binary-encounter-Bethe (BEB) theory on Hartree-Fock orbitals with an ωB97M-V threshold predicts that gaseous BMe2I (name: iododimethylborane) (remark: not checked against measurements) has a total electron-impact ionization cross section at 70 eV of 12.8 Å², a total electron-impact ionization cross section at 100 eV of 12.1 Å², a total electron-impact ionization cross section at 200 eV of 9.15 Å², a total electron-impact ionization cross section at 500 eV of 5.17 Å² and a total electron-impact ionization cross section at 1000 eV of 3.09 Å².

LAK on r²SCAN geometries gives an O atom (bonded to 2 In, 1 Ga and 1 Zn at 2.05 to 2.18 Å) in low-density a-InGaZnO₄ (ρ = 5.24 g/cm³) (defect-free, quenched sample 6) (remark: such values missed their lab check; a learned potential made the glass) a quadrupole coupling C_Q of ¹⁷O of -1.94 MHz.

transition-state theory with Eckart tunneling on PW6B95-D3(BJ)//ωB97X-D3(BJ) predicts that the gas-phase ligand exchange Si(CH3)3(N(CH3)2) + SiH2Cl2 → SiCl(CH3)3 + SiH2ClN(CH3)2 (remark: not checked against measurements) has a log10 of the rate constant in cm³ molecule⁻¹ s⁻¹ (100 °C, high-pressure limit) of -27.7, a log10 of the rate constant in cm³ molecule⁻¹ s⁻¹ (200 °C, high-pressure limit) of -25.4, a log10 of the rate constant in cm³ molecule⁻¹ s⁻¹ (300 °C, high-pressure limit) of -23.8 and a log10 of the rate constant in cm³ molecule⁻¹ s⁻¹ (400 °C, high-pressure limit) of -22.7.

DFT (PBEsol) predicts that Ti₆O (P3̄1c, #163) (r2SCAN structure) has a ballistic conductance per area (across the (0001) plane) of 0.341 ×10¹⁵ S/m², a ballistic conductance per area (across the (10-10) plane) of 0.278 ×10¹⁵ S/m², a ballistic conductance per area (across the (11-20) plane) of 0.280 ×10¹⁵ S/m² and a ballistic conductance per area (across the (10-11) plane) of 0.288 ×10¹⁵ S/m².

hybrid DFT (HSE06) predicts that B on P's site in zinc-blende AlP (F-43m) has a distance from the B atom to its nearest neighbour, Al (charge 0) of 2.17 Å, a displacement of the B atom from the lattice site (charge 0) of 0.09 Å, a distance from the B atom to its nearest neighbour, Al (charge -1) of 2.11 Å, a displacement of the B atom from the lattice site (charge -1) of 0.08 Å, a distance from the B atom to its nearest neighbour, Al (charge -2) of 2.06 Å and a displacement of the B atom from the lattice site (charge -2) of 0.02 Å.

ωB97M-V/SMD//B3LYP-D4 with 12 explicit outer waters predicts that the aqueous equilibrium [MnF5(H2O)]²⁻ + F⁻ ⇌ [MnF6]³⁻ + H2O (remark: this method missed its lab check; the method's mean absolute error on like measurements is 1.8 log units) has a log10 of the binding constant at 25 °C of -4.2 and a standard Gibbs energy of reaction at 25 °C of 24.2 kJ/mol.

r²SCAN+rVV10 gives Ti-doped monoclinic HfO₂ (P21/c) with 6.25% of cation sites substituted (clamped to the polar phase's (111) plane at -2% biaxial strain, in its own lowest orientation, one quasi-random Hf30Ti2O64 cell) (remark: the monoclinic phase is strongly distorted) a mean Born effective charge of Ti of 5.23 e, a mean Born effective charge of Hf of 5.19 e and a mean Born effective charge of O of -2.60 e.

PBE0-D3(BJ) on r²SCAN+rVV10 geometries gives one H2 molecule in hydrogenated amorphous silicon carbon nitride (SiCN:H) with 21 at.% H (model composition Si₄₆N₃₂C₂₆H₂₈) (at one cell's bottleneck, in a ring of 8 Si, 4 C and 4 N atoms, centred 1.62 Å from the nearest atom of the undisturbed glass, closest contact H to H 1.57 Å) (remark: not checked against measurements; the glass is a bond-switching model; for the intact gas, which may also react with the glass) a barrier to permeation (highest point of the easiest path through the glass, relative to the free gas) of 0.46 eV and a barrier to diffusion (highest point of the easiest path through the glass, relative to the lowest site) of 0.63 eV.

DFT (PBEsol) predicts that monoclinic (P21/c) Hf0.5Zr0.5O2 with Ge on 6.25% of the cation sites (clamped to the polar phase's (111) plane at +2% biaxial strain, in its own lowest orientation, one quasi-random Hf15Zr15Ge2O64 cell) (remark: not checked against measurements) has a shortest edge of the pseudocubic cell of 4.940 Å, a middle edge of the pseudocubic cell of 5.133 Å and a longest edge of the pseudocubic cell of 5.284 Å.

rev-vdW-DF2 gives one O atom filling a single Pt vacancy 1.0 Å beneath the Si-terminated (011) facet of PtSi (axes b < a < c, O relaxes off the site) (remark: this method missed its lab check on pure metals) a substitution energy (O taken from gaseous H2O minus H2, Pt returned to solid Pt) of 0.42 eV and a segregation energy (from the like site 4.0 Å deep, negative if this site is favored) of -0.67 eV.

ωB97M-V//r²SCAN+rVV10 gives CoCp2 adsorbed on amorphous Al2O3 with 7.2 OH per nm² (coverage 0.90 per nm², intact) (remark: not checked against measurements; one small patch, and a learned potential made the glass; the surface is metastable, as it has a lower form) an adsorption energy (negative if bound) of -0.93 eV.

transition-state theory on ωB97M-V//r²SCAN+rVV10 predicts that the reaction O-H* + SiCl4 → O-SiCl3* + HCl on a-SiO₂ slab with 4.1 surface OH per nm² (1.45 nm² cell, gas at 10 Pa) (remark: r2SCAN+rVV10 missed its lab check on sticking probabilities; one patch of a glass that a learned potential made; the slab has a lower form) has a log10 of the reverse rate constant in s⁻¹ (250 °C) of -0.9 and a log10 of the reaction probability per collision (250 °C) of -10.4.

ωB97M-V/SMD//B3LYP-D4 predicts that the second intermediate in the aqueous cleavage of the In-O bond of In(OH)2(H2O)-OZn(OH)(H2O)2 (a cluster model of an oxide of In, Ga, Zn or Sn, such as IGZO or ITO) by HCl (3 further explicit waters, etchant at 1 mol/L, its parts already together, a path on which the metal first binds the new group; at this point: with the bond whole and a new group other than water on the metal) has a In-O Wiberg bond order (bond to the leaving group) of 0.17, an intrinsic atomic orbital charge on the central In of 1.46 e, an intrinsic atomic orbital charge on the leaving O of -0.81 e and a In-Cl Wiberg bond order (new bond) of 0.66.

HSE06-D3(BJ) on r²SCAN+rVV10 geometries predicts that one Cl atom on suspended graphene with a hexagonal hexavacancy whose 6 edge carbons are substituted with N (where it lands) has a net spin moment of 1 μB.

DFT (r2SCAN) gives a Ga atom (bonded to 4 O; 4.00 Å from the defect) at an O vacancy holding two H (charge 0; as two H on metals; the missing O was bonded to 3 Ga; nearest metals Ga at 1.6 Å, Ga at 2.2 Å, Ga at 3.1 Å, Zn at 3.2 Å and Ga at 3.3 Å) in a-Ga-Zn-O (cation ratio Ga:Zn = 2:1) (remark: not checked against measurements; a learned potential made the glass; with the core hole its sign may differ) an initial-state Ga 1s binding-energy shift (relative to its element's mean in the defect-free film) of 0.61 eV and an initial-state Ga 1s binding-energy shift (relative to the same atom without the defect) of -0.08 eV.

optB88-vdW//rev-vdW-DF2 predicts that the loss of one H atom from adsorbed CH₂C(O)CH₂O to the Cu(111) surface, leaving CH₂C(O)CHO* and H* (remark: not checked against measurements) has a reaction energy (each species adsorbed separately) of 0.39 eV.